Relaxed structures from a DFT study of Pd on Al's site in YAl3N4 (Cm)

They can include metastable forms and reference structures, such as a clean host or a free molecule. Learned potentials proposed many of the starting structures, and made any amorphous part.

A periodic cell (Al26N36PdY9, charge -3), relaxed in r2SCAN with forces of up to 0.29 eV/Å left:
72
Lattice="0 -9.8123 0 9.1326 0 5.0285 -8.6343 -4.9061 5.0669" pbc="T T T"
N 0.103 -8.233 1.247
N 0.184 -4.904 1.323
N 0.103 -1.58 1.251
Al 1.794 -8.216 2.032
Al 1.795 -1.595 2.034
Al 1.878 -4.902 2.081
Al -1.328 -8.184 2.429
Al -1.299 -4.904 2.442
Al -1.331 -1.625 2.429
Al 4.422 -9.811 2.557
N -1.232 -9.81 3.445
N -1.162 -6.539 3.38
N 4.705 -4.908 3.439
N -1.159 -3.269 3.384
N 4.592 -8.135 3.536
N 4.6 -1.678 3.529
N 1.256 -8.205 3.851
N 1.348 -4.9 3.933
N 1.263 -1.6 3.86
N -4.539 -13.061 4.033
N -4.615 -9.808 4.005
N -4.562 -6.553 4.023
N 7.2 -6.549 3.969
N 7.196 -3.261 3.965
N 6.955 -9.803 4.224
Al 0.386 -9.808 4.43
Al -5.471 -11.463 4.511
Al -5.475 -8.158 4.515
Al 6.231 -8.164 4.535
Al 0.425 -6.541 4.45
Al 6.328 -4.905 4.458
Al 0.431 -3.26 4.455
Al 6.238 -1.639 4.52
Al -5.422 -4.898 4.571
Y 3.085 -11.47 5.11
Y -2.696 -9.83 5.092
Y 3.068 -8.138 5.115
Y -2.581 -6.523 5.119
Y 3.249 -4.903 5.082
Y -2.547 -3.321 5.143
N 0.414 -6.896 6.342
N -3.052 -4.918 6.315
N 0.352 -12.766 6.362
N 3.364 -9.805 6.407
N -2.57 -8.2 6.444
N 3.444 -6.519 6.425
N 3.436 -3.28 6.427
N -5.826 -11.457 6.525
N -2.564 -11.454 6.46
N 0.118 -9.809 6.54
N -5.822 -8.164 6.527
N 6.067 -4.9 6.514
N 6.012 -8.153 6.59
N -5.905 -4.904 6.555
N 6.014 -1.649 6.586
Pd -0.905 -5.079 6.965
Al -0.814 -11.455 7.137
Al -0.82 -8.144 7.131
Al 5.072 -9.806 7.154
Al 5.111 -6.535 7.194
Al 5.11 -3.265 7.198
Al -4.068 -11.471 7.539
Al 1.889 -9.808 7.533
Al -4.062 -8.159 7.536
Al 1.92 -6.532 7.493
Al 1.901 -3.269 7.482
N 2.051 -11.446 8.518
N 2.052 -8.173 8.523
N 2.123 -4.895 8.492
Y 0.386 -4.907 9.875
Y 0.511 -11.453 10.083
Y 0.506 -8.169 10.08

A periodic cell (Al26N36PdY9, charge -3), relaxed in r2SCAN with forces of up to 0.27 eV/Å left:
72
Lattice="0 -9.8123 0 9.1326 0 5.0285 -8.6343 -4.9061 5.0669" pbc="T T T"
N 0.109 -8.234 1.234
N 0.109 -1.582 1.236
N 0.185 -4.905 1.301
Al 1.802 -8.215 2.02
Al 1.803 -1.596 2.02
Al 1.882 -4.905 2.057
Al -1.329 -8.185 2.411
Al -1.299 -4.906 2.42
Al -1.33 -1.626 2.412
Al 4.46 -9.811 2.53
N -1.232 -9.811 3.428
N -1.163 -6.54 3.361
N 4.71 -4.906 3.42
N -1.164 -3.271 3.362
N 4.602 -8.134 3.512
N 4.606 -1.677 3.509
N 1.256 -8.202 3.839
N 1.257 -1.606 3.84
N 1.357 -4.904 3.902
N -4.615 -9.812 3.985
N -4.56 -6.553 4.008
N -4.558 -3.259 4.01
N 6.957 -9.81 4.223
Al 0.387 -9.811 4.411
Al 0.419 -6.533 4.443
Al 6.329 -4.906 4.444
Al 0.419 -3.276 4.442
Al -5.474 -11.465 4.494
Al -5.475 -8.16 4.495
Al 6.236 -8.172 4.517
Al 6.238 -1.638 4.515
Al -5.436 -4.906 4.552
Y 3.079 -11.475 5.088
Y -2.696 -9.816 5.073
Y 3.076 -8.153 5.09
Y -2.576 -6.513 5.101
Y 3.249 -4.909 5.059
Y -2.57 -3.299 5.104
N 0.372 -12.722 6.344
N 0.386 -6.913 6.341
N -2.977 -4.906 6.309
N -2.565 -11.442 6.435
N 3.361 -9.815 6.39
N -2.564 -8.186 6.43
N 3.434 -6.527 6.406
N 3.432 -3.288 6.407
N -5.82 -11.459 6.505
N 0.115 -9.812 6.526
N -5.818 -8.165 6.505
N -5.886 -4.905 6.539
N 6.063 -4.905 6.495
N 6.009 -8.153 6.576
N 6.012 -1.659 6.575
Pd -0.712 -4.927 6.733
Al -0.819 -11.447 7.118
Al 5.071 -9.812 7.133
Al -0.818 -8.174 7.116
Al 5.105 -6.538 7.176
Al 5.105 -3.273 7.177
Al -4.063 -11.468 7.521
Al 1.888 -9.814 7.517
Al -4.059 -8.158 7.52
Al 1.91 -6.537 7.469
Al 1.904 -3.277 7.468
N 2.053 -11.449 8.503
N 2.054 -8.178 8.503
N 2.113 -4.906 8.484
N -1.436 -11.457 9.016
N -1.437 -8.166 9.015
Y 0.378 -4.908 9.87
Y 0.511 -11.452 10.064
Y 0.51 -8.173 10.061

A periodic cell (Al26N36PdY9, charge +1, atomic moments summing to 1.3 μB), relaxed in r2SCAN with forces of up to 0.60 eV/Å left:
72
Lattice="0 -9.8123 0 9.1326 0 5.0285 -8.6343 -4.9061 5.0669" pbc="T T T"
N 0.083 -8.12 1.309
N 0.11 -4.922 1.317
N 0.095 -1.627 1.304
N 2.692 -0.007 1.484
Al 1.775 -8.154 2.064
Al 1.81 -4.908 2.065
Al 1.782 -1.659 2.057
Al -1.389 -8.167 2.438
Al -1.376 -4.955 2.421
Al -1.407 -1.608 2.387
Al 4.337 -9.788 2.493
N -1.402 -3.271 3.334
N -1.224 -9.817 3.393
N 4.666 -8.173 3.379
N 4.647 -1.599 3.389
N -1.281 -6.561 3.492
N 4.636 -4.883 3.455
N 1.292 -8.225 3.899
N 1.216 -4.906 3.909
N 1.235 -1.668 3.896
N -4.635 -9.803 3.965
N -4.746 -3.286 3.965
N -4.457 -6.577 4.102
Al 0.287 -3.268 4.214
N 7.036 -9.803 4.25
Al 0.378 -9.841 4.414
Al 0.403 -6.606 4.406
Al -5.484 -8.17 4.52
Al 6.243 -8.157 4.513
Al 6.263 -4.915 4.463
Al 6.231 -1.653 4.514
Al -5.503 -11.351 4.603
Al -5.446 -5.049 4.639
Y -2.708 -9.688 4.983
Y 3.132 -1.703 5.046
Y -2.781 -13.084 5.109
Y 3.184 -8.166 5.067
Y 3.12 -4.932 5.085
Y -2.513 -6.301 5.328
N -0.976 -4.278 6.14
N -0.291 -3.14 6.095
N -2.716 -11.369 6.321
N 0.316 -6.886 6.349
N 3.322 -9.851 6.351
N -2.572 -8.105 6.408
N 3.429 -6.553 6.431
N 3.504 -3.307 6.372
N -5.858 -11.437 6.544
N 0.077 -9.9 6.519
N -5.849 -8.183 6.522
N 5.978 -8.172 6.53
N 6.053 -4.956 6.479
N 5.984 -1.637 6.502
Al -1.024 -11.378 7.099
Al 5.025 -9.82 7.113
Al -0.845 -8.266 7.12
Al 5.217 -3.304 7.09
Al 5.11 -6.554 7.207
Al -4.13 -11.403 7.511
Al 1.889 -9.855 7.513
Al -4.093 -8.169 7.498
Al 1.931 -6.614 7.501
Pd -0.738 -5.517 7.565
Al 2.67 -3.326 7.959
N 2.074 -11.468 8.537
N 2.042 -8.222 8.511
N 2.144 -5.009 8.555
N -1.513 -11.459 8.952
N -1.472 -8.19 9.007
Y 0.443 -11.436 10.018
Y 0.51 -14.683 10.065
Y 0.478 -8.172 10.073

A periodic cell (Al26N36PdY9, charge +2, atomic moments summing to 0.7 μB), relaxed in r2SCAN with forces of up to 0.35 eV/Å left:
72
Lattice="0 -9.8123 0 9.1326 0 5.0285 -8.6343 -4.9061 5.0669" pbc="T T T"
N 0.107 -8.132 1.306
N 0.112 -4.924 1.322
N 0.126 -1.604 1.297
Al 1.797 -8.137 2.058
Al 1.809 -4.908 2.071
Al 1.804 -1.679 2.058
Al -1.374 -8.18 2.432
Al -1.374 -4.96 2.419
Al -1.39 -1.601 2.374
Al 4.244 -9.798 2.68
N -1.396 -3.265 3.315
N -1.218 -9.823 3.391
N 4.673 -8.165 3.379
N 4.644 -4.879 3.447
N 4.642 -1.613 3.414
N -1.284 -6.581 3.502
N 1.311 -8.23 3.89
N 1.21 -4.911 3.918
N 1.234 -1.677 3.896
N -4.622 -9.803 3.964
N -4.762 -3.301 3.964
N -4.442 -6.564 4.113
N 7.011 -9.812 4.23
Al 0.279 -3.276 4.208
Al 0.384 -9.843 4.41
Al 0.408 -6.617 4.408
Al -5.478 -8.173 4.521
Al 6.253 -8.155 4.521
Al 6.267 -4.917 4.46
Al 6.237 -1.665 4.532
Al -5.504 -11.341 4.605
Al -5.469 -5.062 4.601
Y -2.789 -13.031 5.038
Y -2.699 -9.65 4.983
Y 3.183 -8.153 5.097
Y 3.129 -4.938 5.074
Y 3.113 -1.715 5.077
Y -2.507 -6.27 5.305
N -1.072 -4.305 6.132
N -0.404 -3.171 6.078
N -2.717 -11.351 6.304
N 3.329 -9.851 6.355
N -2.563 -8.058 6.408
N 0.329 -6.886 6.353
N 3.506 -3.325 6.377
N -5.853 -11.428 6.545
N 0.077 -9.902 6.514
N -5.841 -8.187 6.521
N 5.985 -8.17 6.526
N 3.432 -6.54 6.454
N 6.065 -4.964 6.476
N -5.832 -4.916 6.54
N 5.991 -1.647 6.502
Al -1.035 -11.367 7.101
Al 5.035 -9.825 7.112
Al -0.836 -8.263 7.122
Al 5.222 -3.318 7.074
Al 5.12 -6.551 7.205
Al -4.129 -11.388 7.497
Al 1.89 -9.853 7.518
Al -4.092 -8.173 7.491
Al 1.93 -6.616 7.514
Pd -0.776 -5.538 7.545
Al 2.662 -3.325 7.955
N 2.081 -11.468 8.533
N 2.05 -8.223 8.514
N 2.12 -5.004 8.557
N -1.512 -11.465 8.95
N -1.465 -8.188 9.008
Y 0.476 -14.681 10.045
Y 0.453 -11.432 10.015
Y 0.489 -8.168 10.074

A periodic cell (Al53N72PdY18, charge +2, atomic moments summing to 0.7 μB), relaxed in r2SCAN:
144
Lattice="-6.4205 -3.2708 -10.0826 -5.9223 -11.4476 0.0128 -11.8446 6.5415 0.0256" pbc="T T T"
Y -12.373 -11.432 -10.059
Y -12.421 -8.17 -10.057
Y -12.384 -4.905 -10.064
Y -18.245 3.262 -10.054
Y -18.257 -6.546 -10.027
Y -18.08 -9.568 -9.808
N -16.496 -7.577 -8.96
N -15.82 -6.455 -9.001
N -15.183 -10.143 -8.756
N -12.025 -6.541 -8.761
N -18.159 -4.891 -8.755
N -12.141 0.093 -8.754
N -12.175 -13.082 -8.73
N -12.101 -9.79 -8.722
N -12.16 -3.256 -8.736
N -18.065 -1.64 -8.716
N -18.078 1.616 -8.714
N -21.366 -8.179 -8.594
N -9.425 -8.2 -8.601
N -21.354 -4.914 -8.578
N -9.446 -4.912 -8.604
N -15.42 -3.3 -8.591
N -9.493 -1.706 -8.607
N -15.405 -0.014 -8.592
Al -10.314 -6.557 -8.075
Al -10.503 -13.038 -7.972
Al -10.427 -9.804 -7.97
Al -16.48 -4.814 -7.974
Al -10.454 -3.301 -7.987
Al -16.374 -1.644 -7.97
Al -10.412 -0.09 -8.022
Al -16.408 1.569 -7.96
Al -13.567 -9.868 -7.603
Al -19.628 -4.885 -7.63
Al -7.702 -4.913 -7.616
Al -13.631 -3.282 -7.615
Al -19.533 -1.651 -7.591
Al -7.723 -1.66 -7.62
Al -13.653 -0.004 -7.647
Pd -16.28 -8.821 -7.542
Al -19.899 -8.173 -7.416
Al -12.862 -6.565 -7.171
N -19.439 -6.559 -6.68
N -13.515 -1.622 -6.66
N -13.544 1.657 -6.672
N -13.478 -11.488 -6.605
N -13.412 -8.241 -6.566
N -7.62 -6.557 -6.625
N -13.448 -4.886 -6.573
N -19.433 -3.295 -6.619
N -7.578 -3.287 -6.644
N -10.964 -9.864 -6.077
N -11.165 -6.55 -6.148
N -16.954 -4.933 -6.118
N -10.992 -3.244 -6.095
N -16.945 -1.653 -6.098
N -5.068 -1.663 -6.114
N -11.042 0.017 -6.127
N -16.948 1.606 -6.098
N -17.101 -8.182 -5.767
Al -11.886 -11.482 -5.568
Al -17.83 -3.283 -5.58
Al -5.981 -3.288 -5.613
Al -11.915 -1.623 -5.608
Al -17.851 -0.026 -5.568
Al -11.873 -8.314 -5.456
Al -17.864 -6.527 -5.523
Al -11.888 -4.797 -5.476
Al -11.97 1.609 -5.495
Y -9.185 -6.543 -5.072
Y -9.096 0.033 -5.051
Y -9.045 -9.815 -4.993
Y -15.005 -8.138 -5.015
Y -20.926 -6.527 -4.967
Y -15.007 -4.934 -5.011
Y -9.055 -3.259 -5.019
Y -15.007 -1.658 -5.018
Y -15.049 1.601 -4.984
N -9.014 -8.139 -3.686
N -9.026 -4.935 -3.694
N -14.9 -3.295 -3.664
N -9 -1.603 -3.694
N -14.942 -0.029 -3.655
N -8.976 1.664 -3.687
N -14.937 3.259 -3.666
N -8.987 -11.453 -3.646
N -6.318 -6.555 -3.58
N -14.857 -6.536 -3.608
N -18.167 -3.286 -3.567
N -6.34 -3.281 -3.592
N -12.279 -1.621 -3.593
N -6.306 -0.004 -3.568
N -12.21 -8.199 -3.504
N -18.191 -6.523 -3.514
N -12.234 -4.91 -3.535
N -12.286 1.603 -3.51
Al -7.278 -8.183 -2.97
Al -7.29 -4.936 -2.979
Al -7.278 -1.616 -2.974
Al -13.151 -6.551 -2.85
Al -19.125 -4.908 -2.886
Al -13.194 -3.268 -2.91
Al -13.24 -0.015 -2.913
Al -7.281 1.625 -2.923
Al -13.227 3.26 -2.912
Al -16.389 -6.547 -2.557
Al -10.507 -4.923 -2.58
Al -16.391 -3.283 -2.559
Al -4.577 -3.282 -2.57
Al -10.527 -1.592 -2.638
Al -4.556 -0.009 -2.565
Al -10.457 1.656 -2.573
Al -10.465 -8.188 -2.528
Al -16.418 -0.022 -2.539
N -10.475 -3.236 -1.68
N -10.337 -9.831 -1.571
N -16.243 -4.921 -1.566
N -4.472 -4.921 -1.573
N -16.289 -1.664 -1.556
N -4.446 -1.646 -1.578
N -10.36 0.011 -1.603
N -10.306 3.288 -1.567
N -10.413 -6.551 -1.507
N -7.836 -8.219 -1.143
N -7.902 -4.904 -1.137
N -7.863 -1.633 -1.128
N -13.806 -0.018 -1.061
N -1.909 -0.02 -1.074
N -7.839 1.625 -1.063
N -13.784 3.252 -1.058
N -13.748 -3.274 -1.039
N -13.606 -6.516 -0.943
Al -8.793 -3.245 -0.828
Al -8.718 -9.841 -0.565
Al -8.708 -6.599 -0.613
Al -14.627 -4.92 -0.571
Al -2.836 -4.921 -0.573
Al -2.811 -1.644 -0.574
Al -8.744 -0.002 -0.587
Al -14.676 -1.647 -0.536
Al -8.678 3.292 -0.534
Y -11.871 0.031 -0.016
Y -5.908 1.685 0.009
Y -11.84 3.265 0.014

A periodic cell (Al26N36PdY9, charge +3), relaxed in HSE06 with forces of up to 0.53 eV/Å left:
72
Lattice="0 -9.8123 0 9.1326 0 5.0285 -8.6343 -4.9061 5.0669" pbc="T T T"
N 0.109 -8.153 1.305
N 0.109 -4.935 1.338
N 0.122 -1.632 1.307
Al 1.815 -1.683 2.047
Al 1.796 -8.137 2.063
Al 1.817 -4.923 2.069
Al -1.372 -8.186 2.434
Al -1.384 -4.976 2.423
Al -1.4 -1.601 2.374
Al 4.227 -9.815 2.688
N -1.418 -3.273 3.342
N -1.225 -9.826 3.396
N 4.679 -8.182 3.368
N 4.635 -1.626 3.419
N -1.292 -6.589 3.524
N 4.648 -4.895 3.451
N 1.319 -8.221 3.905
N 1.209 -4.906 3.926
N 1.248 -1.666 3.889
N -4.617 -9.806 3.967
N -4.759 -3.3 3.964
N -4.459 -6.569 4.104
Al 0.303 -3.262 4.082
N 7.031 -9.834 4.185
Al 0.385 -9.833 4.397
Al 0.404 -6.619 4.423
Al -5.486 -8.183 4.525
Al 6.257 -8.165 4.508
Al 6.266 -4.916 4.472
Al 6.233 -1.684 4.527
Al -5.516 -11.334 4.603
Al -5.488 -5.064 4.593
Y -2.824 -13.028 5.025
Y -2.698 -9.671 4.98
Y 3.198 -8.156 5.098
Y 3.133 -4.941 5.074
Y 3.117 -1.716 5.088
Y -2.56 -6.326 5.278
N -0.327 -3.137 6.09
N -0.973 -4.173 6.169
N -2.689 -11.38 6.301
N 3.329 -9.85 6.351
N -2.567 -8.07 6.398
N 0.31 -6.853 6.402
N 3.425 -6.542 6.443
N 3.494 -3.33 6.376
N -5.845 -11.437 6.543
N 0.079 -9.875 6.517
N -5.84 -8.196 6.525
N 5.988 -8.182 6.51
N 6.06 -4.967 6.48
N -5.823 -4.923 6.532
N 5.992 -1.649 6.494
Al -1.052 -11.258 7.15
Al 5.033 -9.829 7.113
Al -0.838 -8.252 7.13
Al 5.213 -3.321 7.062
Al 5.114 -6.559 7.193
Al -4.123 -11.4 7.496
Al 1.905 -9.843 7.527
Al -4.094 -8.189 7.496
Al 1.944 -6.616 7.527
Pd -0.821 -5.435 7.466
Al 2.659 -3.321 7.96
N 2.069 -11.463 8.538
N 2.042 -8.221 8.529
N 2.099 -4.998 8.564
N -1.499 -11.463 8.964
N -1.464 -8.19 9.003
Y 0.461 -11.444 10.036
Y 0.474 -14.706 10.06
Y 0.483 -8.193 10.083

A periodic cell (Al26N36PdY9, charge +2, net moment 1 μB), relaxed in HSE06 with forces of up to 0.39 eV/Å left:
72
Lattice="0 -9.8123 0 9.1326 0 5.0285 -8.6343 -4.9061 5.0669" pbc="T T T"
N 0.112 -8.253 1.22
N 0.108 -1.564 1.218
N 0.122 -4.908 1.395
Al 1.822 -8.19 2.002
Al 1.818 -1.624 2
Al 1.839 -4.907 2.097
Al -1.336 -8.193 2.419
Al -1.337 -1.619 2.42
Al -1.376 -4.908 2.47
Al 4.362 -9.814 2.67
N -1.238 -9.812 3.4
N 4.599 -8.128 3.438
N 4.698 -4.907 3.408
N 4.593 -1.685 3.443
N -1.302 -6.573 3.483
N -1.305 -3.242 3.483
N 6.804 -9.815 3.773
N 1.271 -8.205 3.833
N 1.265 -1.605 3.829
N -4.599 -9.812 3.946
N 1.285 -4.904 3.996
N -4.509 -6.527 4.057
N -4.514 -3.285 4.056
Al 0.38 -9.811 4.381
Al 0.392 -6.609 4.37
Al 6.321 -4.908 4.445
Al 0.389 -3.205 4.367
Al -5.465 -11.446 4.5
Al -5.465 -8.177 4.499
Al 6.181 -8.031 4.494
Al -5.49 -4.909 4.486
Al 6.178 -1.784 4.497
Y -2.689 -9.811 5.012
Y 3.086 -11.494 5.085
Y -8.611 -11.424 5.069
Y -8.612 -8.204 5.067
Y 3.096 -8.138 5.083
Y 3.252 -4.909 5.084
Y -2.612 -6.412 5.262
Y -2.621 -3.396 5.258
N 3.355 -9.816 6.34
N 0.274 -12.772 6.37
N -2.579 -11.487 6.371
N -2.583 -8.136 6.374
N 0.268 -6.849 6.371
N 3.433 -6.536 6.433
N 3.433 -3.282 6.433
N -5.848 -11.44 6.501
N 0.114 -9.81 6.495
N -5.849 -8.185 6.501
N 6.038 -8.182 6.457
N -5.742 -4.909 6.51
Pd -0.31 -4.901 6.548
N 6.05 -4.908 6.488
N 6.038 -1.634 6.459
Al -0.836 -11.379 7.115
Al 5.06 -9.814 7.096
Al -0.839 -8.242 7.117
Al 5.131 -6.536 7.182
Al 5.13 -3.279 7.183
Al 1.968 -13.034 7.539
Al -4.113 -11.421 7.471
Al 1.918 -9.812 7.516
Al -4.116 -8.204 7.473
Al 1.963 -6.59 7.534
N -1.987 -4.923 7.486
N 2.049 -11.43 8.519
N 2.049 -8.192 8.517
N 1.998 -4.907 8.509
N -1.418 -11.449 8.985
N -1.421 -8.177 8.987
Y 0.274 -4.908 9.893

A periodic cell (Al26N36PdY9, charge +1, net moment 2 μB), relaxed in HSE06:
72
Lattice="0 -9.8123 0 9.1326 0 5.0285 -8.6343 -4.9061 5.0669" pbc="T T T"
N 0.156 -8.18 1.333
N 0.141 -4.909 1.346
N 0.155 -1.639 1.332
Al 1.871 -8.176 2.066
Al 1.854 -4.907 2.074
Al 1.871 -1.638 2.064
Al -1.332 -8.179 2.449
Al -1.347 -4.911 2.444
Al -1.331 -1.642 2.45
Al 4.591 -9.813 2.534
N -1.218 -9.817 3.426
N 4.677 -8.149 3.446
N -1.24 -6.548 3.448
N 4.709 -4.907 3.424
N -1.241 -3.277 3.448
N 4.675 -1.663 3.448
N 1.292 -8.188 3.917
N 1.291 -4.907 3.943
N 1.288 -1.625 3.916
N -4.619 -9.812 3.967
N -4.63 -6.526 3.982
N -4.631 -3.287 3.981
N 7.076 -9.813 4.066
Al 0.398 -9.812 4.436
Al 0.409 -6.559 4.396
Al 0.407 -3.257 4.394
Al -5.51 -11.441 4.489
Al -5.51 -8.183 4.49
Al 6.271 -8.115 4.488
Al -5.54 -4.907 4.474
Al 6.322 -4.906 4.451
Al 6.271 -1.697 4.488
Y -2.697 -9.807 5.039
Y 9.087 -9.815 5.045
Y 3.218 -4.911 5.042
Y 3.178 -11.458 5.053
Y -8.621 -11.445 5.064
Y -8.622 -8.185 5.064
Y 3.183 -8.173 5.054
Y -2.699 -6.507 5.085
Y -2.701 -3.295 5.084
N 0.22 -12.896 6.418
N -2.572 -11.456 6.379
N 3.361 -9.816 6.377
N -2.572 -8.159 6.38
N 0.22 -6.728 6.421
N 3.385 -6.538 6.387
N 3.386 -3.281 6.385
N -5.815 -11.443 6.514
N 0.108 -9.811 6.504
N -5.815 -8.183 6.514
N 6.03 -8.169 6.505
N -5.773 -4.908 6.509
N -2.476 -4.901 6.54
N 6.035 -4.908 6.493
N 6.032 -1.646 6.505
Al -0.869 -11.401 7.131
Al 5.065 -9.814 7.123
Al -0.87 -8.219 7.132
Al 5.08 -6.536 7.133
Al 5.08 -3.281 7.133
Pd -0.684 -4.901 7.258
Al -4.059 -11.438 7.5
Al 1.893 -9.815 7.502
Al -4.06 -8.188 7.5
Al 1.924 -6.586 7.495
Al 1.925 -3.232 7.494
N 1.895 -4.908 8.433
N 2.014 -11.441 8.496
N 2.015 -8.189 8.496
N -1.418 -11.445 9.001
N -1.42 -8.179 9.001

A periodic cell (Al26N36PdY9, net moment 1 μB), relaxed in HSE06:
72
Lattice="0 -9.8123 0 9.1326 0 5.0285 -8.6343 -4.9061 5.0669" pbc="T T T"
N 0.14 -8.172 1.32
N 0.145 -4.897 1.329
N 0.139 -1.624 1.32
Al 1.858 -8.176 2.056
Al 1.857 -4.896 2.066
Al 1.857 -1.617 2.055
Al -1.335 -4.9 2.44
Al -1.337 -8.16 2.454
Al -1.336 -1.639 2.456
Al 4.559 -9.804 2.56
N -1.229 -9.806 3.429
N -1.224 -6.529 3.446
N 4.714 -4.897 3.416
N -1.227 -3.273 3.447
N 4.639 -8.124 3.474
N 4.638 -1.67 3.476
N 1.288 -8.188 3.89
N 1.316 -4.896 3.925
N 1.284 -1.605 3.889
N -4.623 -9.802 3.975
N -4.614 -6.51 4.001
N -4.615 -3.283 4
N 6.993 -9.801 4.137
Al 0.395 -9.802 4.421
Al 0.423 -6.548 4.411
Al 6.331 -4.896 4.439
Al 0.42 -3.247 4.411
Al -5.508 -11.441 4.485
Al -5.508 -8.162 4.486
Al 6.246 -8.116 4.511
Al -5.548 -4.898 4.486
Al 6.246 -1.674 4.511
Y 9.035 -9.804 5.026
Y 3.231 -4.9 5.041
Y 3.14 -11.458 5.074
Y -2.701 -9.801 5.053
Y 3.145 -8.152 5.075
Y -2.672 -6.486 5.102
Y -2.675 -3.303 5.104
N 0.25 -12.89 6.362
N -2.569 -11.454 6.387
N 3.362 -9.806 6.38
N -2.569 -8.147 6.388
N 0.25 -6.714 6.36
N 3.392 -6.514 6.401
N 3.392 -3.285 6.4
N -5.819 -11.437 6.504
N 0.11 -9.802 6.5
N -5.819 -8.168 6.504
N 6.02 -8.147 6.54
N -5.793 -4.897 6.514
N 6.043 -4.897 6.494
N 6.022 -1.647 6.541
N -2.552 -4.896 6.571
Al -0.844 -11.427 7.113
Al 5.065 -9.804 7.131
Al -0.844 -8.175 7.113
Al 5.081 -6.52 7.15
Al 5.081 -3.274 7.15
Pd -0.74 -4.9 7.306
Al -4.062 -11.435 7.504
Al 1.889 -9.806 7.503
Al -4.062 -8.172 7.504
Al 1.889 -6.559 7.468
Al 1.89 -3.24 7.468
N 2.014 -11.44 8.486
N 2.014 -8.17 8.485
N 1.893 -4.899 8.452
N -1.421 -11.445 8.999
N -1.423 -8.157 8.999
Y 0.508 -11.437 10.082
Y 0.508 -8.17 10.08

A periodic cell (Al26N36PdY9, charge -1, net moment 2 μB), relaxed in HSE06 with forces of up to 0.11 eV/Å left:
72
Lattice="0 -9.8123 0 9.1326 0 5.0285 -8.6343 -4.9061 5.0669" pbc="T T T"
N 0.129 -8.203 1.279
N 0.166 -4.906 1.311
N 0.128 -1.611 1.279
Al 1.836 -8.2 2.036
Al 1.836 -1.611 2.036
Al 1.872 -4.905 2.056
Al -1.33 -8.179 2.429
Al -1.312 -4.909 2.426
Al -1.33 -1.638 2.43
Al 4.508 -9.814 2.516
N -1.229 -9.814 3.43
N -1.189 -6.537 3.411
N 4.72 -4.907 3.405
N -1.191 -3.28 3.411
N 4.635 -8.14 3.477
N 4.634 -1.674 3.478
N 1.282 -8.199 3.87
N 1.336 -4.904 3.917
N 1.28 -1.61 3.869
N -4.616 -9.811 3.975
N -4.597 -6.537 3.989
N -4.597 -3.273 3.989
N 7.002 -9.81 4.158
Al 0.396 -9.811 4.41
Al 0.433 -6.555 4.415
Al 6.339 -4.905 4.427
Al 0.431 -3.256 4.415
Al -5.497 -11.453 4.481
Al -5.498 -8.17 4.481
Al 6.255 -8.155 4.505
Al -5.503 -4.906 4.501
Al 6.254 -1.653 4.505
Y 3.249 -4.909 5.034
Y 3.133 -11.464 5.065
Y -2.696 -9.813 5.062
Y 3.137 -8.164 5.066
Y -2.654 -6.515 5.064
Y -2.654 -3.298 5.066
N 0.285 -12.89 6.364
N -2.555 -11.463 6.395
N 3.37 -9.815 6.376
N -2.555 -8.162 6.394
N 0.286 -6.736 6.362
N 3.41 -6.527 6.384
N -2.751 -4.908 6.422
N 3.41 -3.289 6.384
N -5.815 -11.452 6.497
N 0.121 -9.812 6.497
N -5.814 -8.17 6.497
N 6.02 -8.154 6.55
N -5.839 -4.905 6.519
N 6.057 -4.906 6.487
N 6.022 -1.658 6.549
Al -0.824 -11.446 7.108
Al 5.075 -9.813 7.127
Al -0.824 -8.177 7.107
Al 5.092 -6.535 7.144
Pd -0.801 -4.908 7.142
Al 5.092 -3.277 7.144
Al -4.051 -11.458 7.503
Al 1.898 -9.815 7.498
Al -4.05 -8.169 7.503
Al 1.913 -6.55 7.467
Al 1.913 -3.268 7.468
N 2.028 -11.452 8.48
N 2.027 -8.179 8.479
N 2.018 -4.909 8.466
N -1.416 -11.458 8.998
N -1.417 -8.163 8.997
Y 0.412 -4.906 9.992
Y 0.515 -11.451 10.069
Y 0.514 -8.174 10.069

A periodic cell (Al26N36PdY9, charge -2, net moment 1 μB), relaxed in HSE06 with forces of up to 0.11 eV/Å left:
72
Lattice="0 -9.8123 0 9.1326 0 5.0285 -8.6343 -4.9061 5.0669" pbc="T T T"
N 0.135 -8.181 1.279
N 0.177 -4.874 1.314
N 0.127 -1.584 1.271
Al 1.846 -8.191 2.032
Al 1.837 -1.591 2.03
Al 1.879 -4.884 2.067
Al -1.321 -8.162 2.433
Al -1.295 -4.886 2.442
Al -1.318 -1.621 2.441
Al 4.508 -9.828 2.523
N -1.216 -9.791 3.438
N -1.171 -6.517 3.408
N 4.707 -4.919 3.438
N -1.173 -3.258 3.425
N 4.631 -8.147 3.49
N 4.622 -1.684 3.514
N 1.291 -1.577 3.848
N 1.298 -8.191 3.852
N 1.346 -4.881 3.922
N -4.605 -9.804 3.989
N -4.582 -6.535 4.005
N -4.541 -3.263 4.031
N 7.196 -3.286 3.966
N 6.982 -9.791 4.232
Al 0.406 -9.79 4.42
Al 0.45 -6.549 4.404
Al 0.448 -3.216 4.444
Al -5.475 -11.455 4.498
Al -5.485 -8.164 4.497
Al 6.253 -8.141 4.521
Al -5.472 -4.894 4.513
Al 6.332 -4.915 4.458
Al 6.256 -1.652 4.521
Y 3.108 -11.466 5.098
Y -2.685 -9.849 5.071
Y 3.129 -8.15 5.08
Y -2.633 -6.557 5.085
Y 3.243 -4.892 5.069
Y -2.583 -3.341 5.141
N 0.353 -12.771 6.341
N 0.345 -6.823 6.3
N -2.544 -11.474 6.431
N 3.373 -9.802 6.389
N -2.571 -8.216 6.413
N 3.425 -6.52 6.402
N -2.767 -4.972 6.43
N 3.436 -3.278 6.421
N -5.807 -11.439 6.509
N 0.122 -9.791 6.525
N -5.807 -8.158 6.511
N -5.841 -4.893 6.518
N 6.068 -4.901 6.518
N 6.023 -8.141 6.574
N 6.03 -1.648 6.58
Al -0.786 -11.446 7.109
Al 5.08 -9.803 7.14
Al -0.828 -8.166 7.12
Al 5.101 -6.525 7.169
Al 5.113 -3.264 7.183
Pd -0.871 -5.388 7.358
Al -4.047 -11.462 7.523
Al 1.896 -9.809 7.513
Al -4.048 -8.175 7.53
Al 1.912 -6.544 7.475
Al 1.887 -3.252 7.458
N 2.05 -11.443 8.507
N 2.041 -8.173 8.497
N 2.055 -4.894 8.471
N -1.413 -11.455 9.019
Y 0.421 -4.879 9.973
Y 0.523 -11.427 10.077
Y 0.506 -8.147 10.062
